Computed values

* NiCoZr4 [No. 97]: PBEsol calculated energy gap 0.00 eV
* MgCaLi2Br6 [No. 146]: HSE06 calculated energy gap 5.62 eV
* CaLaAuGa [P-43m]: r²SCAN calculated energy gap 0.00 eV
* Ca4As2ClI [No. 166]: SCAN+rVV10 calculated energy gap 1.83 eV